Calculated properties

formula, symmetry, system, method, result
Zr₄NbC₄, -, "thin (001)-oriented layer, approximately 9 Å thick, indexed in the unit cell of the ordered structure", PBEsol, lattice parameter along the a axis 7.271 Å; average nearest-neighbor distance ⟨dNN⟩ 2.210 Å; thickness t measured between outermost atomic centres 7.036 Å
Ni₈SnAs₂, "P1̄, No. 2", -, MACE-MPA-0 (machine-learned potential), average volume per atom 12.6 Å3/atom
Sn₂GeTe₄, "C2/m, No. 12", -, r2SCAN, Debye temperature from elastic constants 171.7 K
PdCuSn2, P-3m1, "(11-20) surface, 6.1 Å film", r2SCAN, electronic density of states near the Fermi level (within about 0.2 eV) 0.398 states/eV per atom